DFT results

r²SCAN predicts that the (111) surface of Cs2NaInF6 [Fm-3m] (ending in half a plane of Na over CsF3) has a surface energy γ of 0.4 J/m².